Calculated properties

Formula  Symmetry  Case  Functional  Average electron effective mass [m_0]
Cd₃Zn₃Se₅Te  #156  -0.8% biaxial strain in the (0001) plane  PBEsol  0.06